First-principles data

Q: What does r2SCAN give for HfVO4 [C2/m] (remark: the magnetic order is undecided)?
A: The maximum local magnetic moment is 0.72 Bohr magnetons, the saturation magnetization is 0.00 T and the ferromagnetic stabilization energy relative to the lowest competing magnetic order is 0.0 meV per magnetic atom.